Calculated properties

AgTlTe (P6̄m2, no. 187) / rMS-RPBEl (remark: doubtful: it includes the strain energy of another functional's geometry) / ΔEf: -0.19 eV/atom; vs expt.: AgTlTe (Pnma): formation enthalpy -62.8 kJ/mol (298 K, EMF)